Computed values

Compound  Space group  Case  Method  Remark  Result
As₂Sb₂S₃Te₃  Cm  -  PET-OMat-S (machine-learned potential)  doubtful: it relaxed to a cell whose proportions differ from the given one's by over 8%  V/N 30.5 Å3/atom
NbTaO₅  Cm  -  MACE-MPA-0+D3(BJ) (machine-learned potential)  -  V/N 17.3 Å3/atom
Ba3ZrRu2O9  P63/mmc  -2.4% biaxial strain in the (0001) plane  PBEsol  -  computed energy gap 0.00 eV
ordered Ga₀.₅Al₀.₅As  Cc  -  HSE06@PBE  -  computed energy gap 1.68 eV